tetragonal NiCu2Li [P4/mmm, no. 123], Ga_Li center, site fraction 1/8 / LDA / substitution energy -1.10 eV
cubic TaNbCo6 [Fm-3m, no. 225], Mo_Ta center, site fraction 1/4 / r²SCAN+rVV10 (remark: doubtful: it includes the strain energy of another functional's geometry) / substitution energy 0.93 eV
Be2MnCo [Fm-3m], Ni substituting for Co, 1 in 8 / PET-OMat-S (machine-learned potential) / substitution energy -0.15 eV
CuGaSSe [Cc], I substituting for S, under +0.75% of biaxial strain in the (001) plane ({001} on the underlying tetragonal axes), 1 in 8 / PBE / substitution energy 1.88 eV
monoclinic ZrMo3Te8 [Pm, no. 6], P_Te center (site 3 of 8), site fraction 1/16 / rVV10 / substitution energy 0.41 eV
trigonal Pd2Si [P31m, no. 157], Zn_Pd center (4-fold site), site fraction 1/18 / PBEsol (remark: doubtful) / substitution energy 1.34 eV
LiPdGaCl6 [P-31c], Si substituting for Ga, 1 in 4 / vdW-DF (remark: doubtful: it includes the strain energy of another functional's geometry) / substitution energy 0.19 eV
C15 Laves phase BaPd2 [Fd-3m, no. 227], Li_Pd center, site fraction 1/16 / MACE-MPA-0 (machine-learned potential) / substitution energy 0.47 eV
In4GaAs5 [Cm], Ge substituting for As (site 1 of 5), 1 in 15 / PBE+D3(BJ) (remark: doubtful: it includes the strain energy of another functional's geometry) / substitution energy 1.12 eV
beta-Si3N4 [P63/m], Sb substituting for Si, 1 in 12 / RPBE (remark: doubtful: it includes the strain energy of another functional's geometry) / substitution energy 6.89 eV
InGa2N3 [P3m1], Mg substituting for In (site 1 of 2), 1 in 6 / PBE (remark: doubtful: it includes the strain energy of another functional's geometry) / substitution energy -0.78 eV
tetragonal Ir2Pd [I4/mmm, no. 139], In_Ir center, site fraction 1/18 / PBE / substitution energy -0.06 eV